Calculated properties

Compound  Space group  Functional  Shear elastic modulus [GPa]  Young's modulus [GPa]
Ba5 I4 In1  I4/m, no. 87  r²SCAN  9  23
Mn8 Sn5  Pnma, no. 62  r²SCAN  44  107
Au9 Pd2 Sr3  Immm, no. 71  r²SCAN  23  63
Bi1 La3 O7  Cmcm, no. 63  r²SCAN  65  167
Hf3 N8 Y5  R-3m, no. 166  r²SCAN  155  374
CsCu3TiSe4  P2  r²SCAN  13  34
Th3C2O  Immm  r²SCAN  84  214
Be1 Ge1 Lu1  P-6m2, no. 187  r²SCAN+rVV10  92  212
nevskite (bismuth monoselenide)  -  LDA  24  62
Pt2Se3  C2/m  r²SCAN  16  44
ZrMnSi2  Immm  PBEsol  122  297
Ge1 O4 Ti1  Cmmm, no. 65  r²SCAN  134  338
Ba3 Nb2 O8  R-3, no. 148  r²SCAN  28  75
As3 Pd2 Sr3  Cmcm, no. 63  r²SCAN  33  84
F5 Mg2 Na1  Cmcm, no. 63  r²SCAN  35  90
Cu4 Hf1 Te4  I-42m, no. 121  r²SCAN  29  74
lutetium stannate  Fd-3m, no. 227  r²SCAN  105  267
In5 Ni2 Sc4  P2/m, no. 10  r²SCAN  44  112
Ag2 Cu2 O3  I4₁/amd, no. 141  r²SCAN+U  18  53
Ba2CrO4  P21/c  r²SCAN+U  29  77
Na1 O2 V1  R-3m, no. 166  r²SCAN+U  83  205
Mo4 Ta1  I4/mmm, no. 139  r²SCAN  122  316
Li1 O2 Ta1  P6₃/mmc, no. 194  r²SCAN  118  290
Mo1 N2 Ti1  R-3m, no. 166  r²SCAN  154  399